Calculated properties

Crystal, Case, Functional, Remark, Result
interstitial H near the interface of HfO2/SiO2 on Si(001) (model 2), "0.6 Å into the Si from interface 4, the lower (001) face of Si against SiO2, bonded to 1 O at charge +1, bonded to 1 Hf + 1 Si at charge -1", hybrid DFT (HSE06), one site in one model; a metastable level; its depth differs with its charge; this method missed its lab check, "thermodynamic transition level ε(0/-1) relative to the Si valence band maximum 0.22 eV; separation of the Si conduction-band bottom from the 0/-1 charge-state transition level, E_CBM − ε 0.91 eV; (0/-1) charge transition level above the a-HfO₂ VBM 2.96 eV; E_CBM(a-HfO₂) − ε(0/-1) 2.60 eV; (0/-1) charge transition level above the a-SiO₂ VBM 3.93 eV; E_CBM(a-SiO₂) − ε(0/-1) 3.54 eV"
Si dangling bond (backed by two O and one Si) with added O near the interface of SiO2 on Si(001) (model 2), 0.9 Å from interface 1 on the amorphous SiO₂ side, DFT (r2SCAN), one site in one model; a lower structure may be missing; the passivant also bonds to other atoms; the same calculation in HSE06 missed its lab check, thermodynamic transition level ε(+1/0) relative to the Si valence band maximum 0.23 eV; thermodynamic transition level ε(0/-1) relative to the Si valence band maximum 0.71 eV